First-principles data

Calculations on a freestanding (101)-oriented tetragonal Hf₀.₅Zr₀.₅O₂ (P42/nmc) thin film with a thickness of 6 cation layers (indexed on a 3.6 × 3.6 × 5.2 Å cell, Hf and Zr in alternate planes, 1×2 cell, bare, doped with 2 Y for Hf and 1 O vacancy per 90 Å² cell, dopants in the second cation layer at the face with the lower vacuum level before doping) with LDA on r2SCAN+rVV10 geometries (remark: the same calculation in r2SCAN+rVV10 missed its lab check) yield an energy of segregation from the film centre (negative if exothermic) of -0.463 eV per Y.
With r2SCAN+rVV10, we obtain for an antipolar Pbca HfO₂ (001) slab in vacuum (6 cation layers) (bare slab with 2 Y replacing surface-layer Hf and 1 oxygen vacancy per 52 Å² in-plane cell, indices in the 10.0 × 5.2 × 5.0 Å basis) (remark: this method missed its lab check; includes a rearrangement of a face with the dopants in the middle) an energy of segregation from the film centre (negative if exothermic) of -0.706 eV per Y.
Calculations on a free-standing wurtzite (P6_3mc) AlN(101̄0) slab with 6 cation layers (3×2 lateral cell (92 Å²), no adsorbates, 1 substitutional Y at Al sites, dopants in the subsurface cation layer) with LDA on r2SCAN+rVV10 geometries (remark: the same calculation in r2SCAN+rVV10 missed its lab check) yield an energy of segregation from the film centre (negative if exothermic) of -0.310 eV per Y.
Calculations on a free-standing (0001) film of 7 cation layers cut from wurtzite (P63mc) GaN (2×2 cell, with 3 × (OH⁻ added on the positive face and H⁺ added on the negative face), doped with 1 Y for Ga per 35 Å² cell, dopants in the outermost cation layer at the polarization's positive face) with LDA on r2SCAN+rVV10 geometries (remark: the same calculation in r2SCAN+rVV10 missed its lab check) yield an energy of segregation from the film centre (negative if exothermic) of -3.353 eV per Y.
With r2SCAN+rVV10, we obtain for an unsupported (110) slab of rutile GeO₂ (space group P42/mnm) containing 6 cation layers (p(2×1), clean surfaces, 2 substitutional Y at Ge sites with 1 O vacancy per 36 Å² cell, dopants in the surface cation layer) (remark: this method missed its lab check) an energy of segregation from the film centre (negative if exothermic) of -1.457 eV per Y.